Calculated properties

Within DFT (PBEsol), NiCoSi₂ (Pmn2₁) ([010]–[001] shear strain: +5.4%) is found to have an electronic DOS in a window of about ±0.4 eV centered on the Fermi energy of 0.421 states/eV per atom, an energy relative to the unstrained structure of 15.76 meV/atom and a shear stress τ of 8.034 GPa.

GaIn₅N₅As (Cm) was studied in DFT (PBEsol), where its electronic DOS in a window of about ±0.4 eV centered on the Fermi energy equals 0.077 states/eV per atom.